Computed values

(101)-oriented alpha-cristobalite SiO2 with a silanol number of 4.9 OH/nm2 (all single silanols), reaction O-WF5* + H2Se → O-WF4(SeH)* + HF (co-reactant's ligand exchange; following O-H* + WF6 → O-WF5* + HF; the grafted W is bonded to one O of the surface), 1.63 nm² cell by r2SCAN+rVV10 -> TS bond length of the new W-Se bond 2.68 angstrom, TS bond length of the new H-O bond 1.08 angstrom, TS bond length of the new H-F bond 1.26 angstrom, saddle-point distance R(Se···H) of the bond broken in the reaction 1.96 angstrom, saddle-point distance R(O···H) of the bond broken in the reaction 1.10 angstrom, saddle-point distance R(W···F) of the bond broken in the reaction 2.16 angstrom